Calculated properties

Crystal, Case, Functional, Remark, Result
Hf(CH₃NCH₂)(N(CH₃)₂)3 on the Hf/N-terminated HfN(100) surface, -, optB88-vdW//rev-vdW-DF2, the same calculation in rev-vdW-DF2 missed its lab check; the program warned about an electronic state, "formation energy relative to Hf(s), CH₄(g), NH₃(g) and H₂(g) 1.58 eV"
interstitial H near the interface of amorphous HfO2 on amorphous InGaZnO4, "3.3 Å into the amorphous HfO2 from interface 2, bonded to 1 O at charge +1, bonded to 1 Hf + 1 In at charge -1, Fermi level at the VBM of amorphous InGaZnO4, against H2 molecules", HISS, one site in one model; not checked against measurements, formation energy for a defect charge of +1 -3.73 eV
SiHCH₂CHCH₂ adsorbed on Si-terminated PtSi(011) (axes b < a < c), -, optB88-vdW//rev-vdW-DF2, the same calculation in rev-vdW-DF2 missed its lab check, "formation energy relative to CH₄(g), SiH₄(g) and H₂(g) 1.22 eV"
Al(Me-amd) adsorbed on Al-terminated θ-CuAl2(001) precovered with 10.9 Al per nm², "1.46 nm² cell, Me-amd: N,N'-dimethylacetamidinate", r²SCAN+rVV10//rev-vdW-DF2, the same calculation in rev-vdW-DF2 missed its lab check on clean surfaces; the surface itself rearranges, "formation energy relative to Al(s), CH₄(g), NH₃(g) and H₂(g) 2.76 eV; adsorption energy relative to that on the clean surface (positive = destabilized) -0.58 eV"
"SiH₃SiHSiH₃/CoSi₂(111) (Si termination, CH₂CHCH₂ precoverage 6.3 nm⁻²)", 1.12 nm² cell, RPBE//rev-vdW-DF2, the same calculation in rev-vdW-DF2 missed its lab check on clean surfaces; the surface itself rearranges; an adsorbed state may be short-lived; the search may have missed a lower arrangement of the layer, ΔE_form (ref. SiH₄(g) and H₂(g)) 1.85 eV
ring-C6 adsorbed on Si-terminated tetragonal MoSi2(112), ring-C6: a ring of bare carbon atoms, r²SCAN+rVV10//rev-vdW-DF2, the same calculation in rev-vdW-DF2 missed its lab check; a pose that displaces a surface atom is lower, ΔE_form (ref. CH₄(g) and H₂(g)) 13.29 eV
nitrogen incorporated in place of oxygen in an amorphous InGaZnO₄ network quenched at 270 kelvin per picosecond, "at an O site originally bonded to Zn at 1.87 Å, Zn at 1.98 Å, In at 2.08 Å, In at 2.22 Å, Fermi level at the conduction band minimum, against ½N2 and ½O2", DFT-r2SCAN, "a learned potential made the glass; not checked against measurements, and a related check on crystals missed; a single hole may be bound too weakly; one site in one model", energy of formation for charge state 0 4.85 eV
CH adsorbed on Cu(111), -, rev-vdW-DF2, this method missed its lab check, ΔE_form (ref. CH₄(g) and H₂(g)) 2.43 eV
adsorbed SiN(C(CH₃)(NCH₃))(CH₃) on the (101̄1) surface of ruthenium, -, optB88-vdW//rev-vdW-DF2, "the same calculation in rev-vdW-DF2 missed its lab check; some starts fell apart, so it may be short-lived", "formation energy referenced to gas-phase CH₄, NH₃, SiH₄ and H₂ 0.46 eV"
B_ad on Mo(321), -, r²SCAN+rVV10//rev-vdW-DF2, the same calculation in rev-vdW-DF2 missed its lab check, ΔE_form (ref. BH₃(g) and H₂(g)) -1.43 eV
CH3N(CH3)CH2CHN(CH3)CH3 adsorbed on Ni(111), -, rev-vdW-DF2, this method missed its lab check, "formation energy relative to CH₄(g), NH₃(g) and H₂(g) 4.46 eV"
near-interfacial V_O center in the Al₂O₃ (amorphous)/β-Ga₂O₃(2̄01) stack, "1.0 Å into the amorphous Al2O3 from interface 2, at a site bonded to 3 Al, Fermi level at the VBM of β-Ga2O3, against O2 molecules", DFT-HSE06, one site in one model; not checked against measurements, formation energy for a defect charge of +1 2.47 eV; formation energy for a defect charge of 0 6.50 eV
cyclo-CH₂CH₂CH₂CH₂CH_ads at the Co(0001) surface, -, optB88-vdW//rev-vdW-DF2, the same calculation in rev-vdW-DF2 missed its lab check, ΔE_form (ref. CH₄(g) and H₂(g)) 3.60 eV
cyclo-CCH(O)CHCHCHCH₂_ads at the Rh(211) surface, -, RPBE//rev-vdW-DF2, the same calculation in rev-vdW-DF2 missed its lab check, "formation energy relative to H₂O(g), CH₄(g) and H₂(g) 8.45 eV"
cyclo-CH₂CHCHCHCHCH adsorbed on the N/Ti-terminated TiN(100) surface, -, RPBE//rev-vdW-DF2, the same calculation in rev-vdW-DF2 missed its lab check, ΔE_form (ref. CH₄(g) and H₂(g)) 7.77 eV
SiBrI₂ adsorbed on the (101̄2) facet of NbSi₂ with Si as the terminating layer, -, RPBE//rev-vdW-DF2, the same calculation in rev-vdW-DF2 missed its lab check, "formation energy referenced to gas-phase HBr, SiH₄, HI and H₂ -2.22 eV"
an interstitial O2 molecule in amorphous In-Ga-Zn oxide (In:Ga:Zn = 4:2:3), "at a site beside a void where it rests at charge 0 as a triplet O2 molecule, with O bonded to no metal, and O bonded to In at 2.58 Å, Fermi level at the conduction band minimum, against O2 gas", DFT-HSE06, "a learned potential made the glass; not checked against measurements, and a related check on crystals missed; without dispersion; one site in one model", energy of formation for charge state 0 1.44 eV; energy of formation for charge state -1 0.56 eV; energy of formation for charge state -2 -0.11 eV
CN adsorbed on Ir(111) with an C precoverage of 3.9 nm⁻², 1.03 nm² cell, RPBE//rev-vdW-DF2, the same calculation in rev-vdW-DF2 missed its lab check on clean surfaces; the search may have missed a lower arrangement of the layer, "formation energy relative to CH₄(g), NH₃(g) and H₂(g) 3.11 eV; adsorption energy relative to that on the clean surface (positive = destabilized) 0.18 eV"
Al(CH3CH(CH3)O) adsorbed on Al-terminated γ-TiAl(110), -, r²SCAN+rVV10//rev-vdW-DF2, the same calculation in rev-vdW-DF2 missed its lab check; the slab's lower magnetic state isn't used, "formation energy relative to Al(s), CH₄(g), H₂O(g) and H₂(g) 0.62 eV"
adsorbed SiH₂ on Si-terminated C54-TiSi₂(111), -, r²SCAN+rVV10//rev-vdW-DF2, the same calculation in rev-vdW-DF2 missed its lab check, ΔE_form (ref. SiH₄(g) and H₂(g)) -0.33 eV
interstitial O in amorphous In-Zn oxide (In:Zn = 1:2), "at a site where it rests at charge 0 as a peroxide ion, with O bonded to Zn at 2.04 Å, Zn at 2.05 Å, Zn at 2.11 Å, and O bonded to Zn at 2.01 Å, Zn at 2.02 Å, Fermi level at the conduction band minimum, against ½O2", DD-PBE0, "a learned potential made the glass; not checked against measurements, and a related check on crystals missed; a single hole may be bound too weakly; one site in one model", energy of formation for charge state -1 0.24 eV
Ni(iPr-dad) adsorbed on Ni-terminated δ-Ni2Si(100) (axes b < a < c), "iPr-dad: 1,4-diisopropyl-1,4-diazabutadiene", RPBE//rev-vdW-DF2, the same calculation in rev-vdW-DF2 missed its lab check, "formation energy relative to Ni(s), CH₄(g), NH₃(g) and H₂(g) 8.97 eV"
NH adsorbed on Al/Co-terminated CoAl(110), -, r²SCAN+rVV10//rev-vdW-DF2, the same calculation in rev-vdW-DF2 missed its lab check; the slab's lower magnetic state isn't used, ΔE_form (ref. NH₃(g) and H₂(g)) -0.53 eV
O-vacancy defect near the Al₂O₃–4H-SiC(0001) interface, "0.5 Å into the amorphous Al2O3 from interface 2, the C face, (000-1), of 4H-SiC against Al2O3, at a site bonded to 1 Al + 1 C, Fermi level at the VBM of 4H-SiC, against O2 molecules", DFT-r2SCAN, one site in one model; not checked against measurements, formation energy for a defect charge of +1 2.96 eV; formation energy for a defect charge of 0 2.69 eV
self-trapped holes (a peroxide at charge +2) in amorphous Ga2O3, "on atoms within a few Å of an O site at the top of the valence band, originally bonded to Ga at 1.84 Å, Ga at 1.92 Å, Ga at 2.11 Å, Fermi level at the conduction band minimum, against the perfect film", DD-PBE0, "a learned potential made the glass; not checked against measurements, and a related check on crystals missed; a single hole may be bound too weakly; one site in one model; a lower form of another sort isn't counted", energy of formation for charge state +1 3.41 eV
"Rh(CH₂CHCH)(CO)₂ on Si-terminated MnP-type RhSi(011), axes b < a < c", -, optB88-vdW//rev-vdW-DF2, the same calculation in rev-vdW-DF2 missed its lab check, "formation energy relative to Rh(s), CH₄(g), H₂O(g) and H₂(g) 5.00 eV"
CH adsorbed on Ni/Si-terminated NiSi(111) precovered with 7.8 Si per nm², 1.16 nm² cell, r²SCAN+rVV10//rev-vdW-DF2, the same calculation in rev-vdW-DF2 missed its lab check on clean surfaces; the surface itself rearranges, ΔE_form (ref. CH₄(g) and H₂(g)) 0.83 eV; adsorption energy relative to that on the clean surface (positive = destabilized) -0.12 eV
SiCH3 adsorbed on Ru/Si-terminated CsCl-type RuSi(110), -, rev-vdW-DF2, this method missed its lab check, "formation energy relative to CH₄(g), SiH₄(g) and H₂(g) -0.45 eV"
MoH₂ adsorbed on the (110) facet of Mo₅Si₃ with Si as the terminating layer, -, optB88-vdW//rev-vdW-DF2, the same calculation in rev-vdW-DF2 missed its lab check, formation energy referenced to solid molybdenum and H₂ gas 0.56 eV
N occupying the oxygen site in amorphous 1:1:2 In-Ga-Zn oxide, "at an O site originally bonded to Ga at 1.86 Å, Ga at 1.88 Å, Zn at 1.99 Å, Fermi level at the conduction band minimum, against ½N2 and ½O2", HISS, "a learned potential made the glass; not checked against measurements, and a related check on crystals missed; a single hole may be bound too weakly; one site in one model", energy of formation for charge state 0 4.53 eV
Ta(NH₂)(HF) on N-terminated ε-TaN(101̄1), -, RPBE//rev-vdW-DF2, "the same calculation in rev-vdW-DF2 missed its lab check; some starts fell apart, so it may be short-lived", "formation energy relative to Ta(s), HF(g), NH₃(g) and H₂(g) -0.37 eV"
self-trapped holes (a peroxide at charge +2) in amorphous In-Ga-Zn oxide (In:Ga:Zn = 2:1:1), "on atoms within a few Å of an O site at the top of the valence band, originally bonded to Zn at 1.90 Å, Ga at 1.97 Å, In at 2.05 Å, Fermi level at the conduction band minimum, against the perfect film", DFT-HSE06, "a learned potential made the glass; not checked against measurements, and a related check on crystals missed; one site in one model", energy of formation for charge state +2 3.00 eV